Calculations on Ga on Al's site next to Li on Al's site in wurtzite AlN in P63mc (charge -1, spin 1/2, about Cs symmetry, nucleus: N with 3 Al at 1.82 to 1.84 Å and 1 Li at 1.95 Å, 3.36 Å from the atom with the most spin) with r2SCAN on HSE06 geometries (remark: in a test radical the isotropic part was over 25% off the all-electron value) yield an isotropic ¹⁴N hyperfine coupling a of 2.39 MHz and an axial ¹⁴N hyperfine coupling b (A∥ = a + 2b) of 1.66 MHz.